DFT results

We ran PBE on BiRb3 (space group No. 194) and found that its mean atomic volume is 53.6 Å³ per atom. We ran TPSS on Sb_Bi in Bi3Ba4 (space group No. 220) (1-in-12 replacement) (remark: doubtful: it includes the strain energy of another functional's geometry) and found that its substitutional energy is -0.29 eV.